First-principles data

B20 CoSi [P213], (210) surface, no spin / DFT-r2SCAN / electron work function 4.88 eV; vs expt.: CoSi (P213): work function 4.87 eV (polycrystal)
monoclinic Li12PtPa3Se16 [C2, monoclinic] / DFT-r2SCAN (remark: the magnetic order is undecided) / magnetic moment per atom 0.03 μB per atom